paratellurite (tellurium dioxide), Mn incorporated on the Te sublattice (Mn_Te) by hybrid DFT (HSE06) (remark: a charge may not be stable; this method missed its lab check) → highest stable charge 3 e
cubic Al₄Sb₃As in P-43m, Ag incorporated on the Al sublattice (Ag_Al), atomically ordered alloy by r2SCAN+rVV10 with HSE06 band edges → highest stable charge 0.00 e, lowest stable charge -2 e
cubic MgZn₇Se₈ in F-43m, Sb incorporated on the Mg sublattice (Sb_Mg), atomically ordered alloy by r2SCAN with HSE06 band edges → highest stable charge 2 e, lowest stable charge 0.00 e
tetragonal Al₂SbAs in P-4m2, Ge incorporated on the Al sublattice (Ge_Al), atomically ordered alloy by r2SCAN+rVV10 with HSE06 band edges (remark: a further charge may be stable; this method missed its lab check) → highest stable charge 1 e, lowest stable charge 0.00 e
orthorhombic antimony selenide in Pnma, S incorporated on the Se sublattice (S_Se), Wyckoff 4c, CN = 3 (Sb), d_avg = 2.76 Å by DD-RSH-CAM (remark: a charge may not be stable; a further charge may be stable) → highest stable charge 2 e, lowest stable charge 0.00 e
cubic Zn₄SeS₃ in P-43m, interstitial Pt (Ptᵢ), atomically ordered alloy by hybrid DFT (HSE06) (remark: a lower state may be missing; this method missed its lab check) → highest stable charge 2 e, lowest stable charge 0.00 e
MgZn3Se4 in P-43m, Er on Mg's site, an ordered alloy by hybrid DFT (HSE06) (remark: this method missed its lab check) → highest stable charge 1 e, lowest stable charge 0.00 e
2H-molybdenum diselenide, Fe incorporated on the Mo sublattice (Fe_Mo) by hybrid DFT (HSE06) (remark: this method missed its lab check) → highest stable charge 0.00 e
tetragonal MgZnSe₂ in P-4m2, Sc incorporated on the Mg sublattice (Sc_Mg), atomically ordered alloy by r2SCAN+rVV10 with HSE06 band edges (remark: a further charge may be stable; this method missed its lab check) → highest stable charge 1 e, lowest stable charge 0.00 e
cubic Al₈SbAs₇ in F-43m, Hf incorporated on the Al sublattice (Hf_Al), ordered alloy, 16e site, 4 As neighbours at a mean 2.48 Å by DD-RSH-CAM (remark: a further charge may be stable; this method missed its lab check) → highest stable charge 1 e, lowest stable charge 0.00 e
hexagonal molybdenum ditelluride, Er incorporated on the Mo sublattice (Er_Mo) by hybrid DFT (HSE06) (remark: not checked against measurements) → highest stable charge 0.00 e
hexagonal lanthanum oxide in P-3m1, Pt incorporated on the La sublattice (Pt_La) by hybrid DFT (HSE06) (remark: a charge may not be stable; a further charge may be stable) → highest stable charge 4 e
HZO in Cmmm, Se incorporated on the O sublattice (Se_O), at the 4j Wyckoff position with 2 Hf and 1 Zr nearest neighbors at an average distance of 2.10 Å by hybrid DFT (HSE06) (remark: a further charge may be stable) → highest stable charge 6 e, lowest stable charge 0.00 e
cubic cadmium sulfide in F-43m, Ba incorporated on the Cd sublattice (Ba_Cd) by DD-RSH-CAM → highest stable charge 2 e, lowest stable charge 0.00 e
rutile GeO2, Er on Ge's site by DD-RSH-CAM (remark: a further charge may be stable; this method missed its lab check) → highest stable charge 1 e, lowest stable charge -1 e
rhombohedral indium gallium zinc oxide in R3m, Ca incorporated on the In sublattice (Ca_In) by r2SCAN with HSE06 band edges (remark: this method missed its lab check) → highest stable charge 1 e
orthorhombic MgZnO₂ in Pmc2₁, Cu incorporated on the Zn sublattice (Cu_Zn), atomically ordered alloy by r2SCAN with HSE06 band edges (remark: this method missed its lab check) → highest stable charge 1 e, lowest stable charge -1 e
CdI2-type hafnium disulfide, Pd incorporated on the Hf sublattice (Pd_Hf) by hybrid DFT (HSE06) (remark: a further charge may be stable) → highest stable charge 0.00 e
cubic Mg₃CdTe₄ in P-43m, H incorporated on the Te sublattice (H_Te), atomically ordered alloy by DD-RSH-CAM (remark: this method missed its lab check) → highest stable charge 1 e, lowest stable charge -1 e
monoclinic BiSbTe₃ in P2/m, interstitial P (Pᵢ), atomically ordered alloy by r2SCAN+rVV10 with HSE06 band edges (remark: a lower state may be missing; a charge may not be stable; a further charge may be stable; this method missed its lab check) → highest stable charge 3 e, lowest stable charge -1 e
zinc blende boron phosphide, Br incorporated on the P sublattice (Br_P) by r2SCAN with HSE06 band edges (remark: a further charge may be stable) → highest stable charge 2 e, lowest stable charge 0.00 e
Si2CN4 in Aea2, interstitial Mo by r2SCAN with HSE06 band edges (remark: a lower state may be missing) → highest stable charge 3 e
rock salt lead sulfide, interstitial Li (Liᵢ) by r2SCAN+rVV10 with HSE06 band edges (remark: a lower state may be missing; this method missed its lab check) → highest stable charge 1 e, lowest stable charge 0.00 e
Ge4Se3S in P-1, P on S's site, an ordered alloy by r2SCAN+rVV10 with HSE06 band edges (remark: this method missed its lab check) → highest stable charge 0.00 e, lowest stable charge -1 e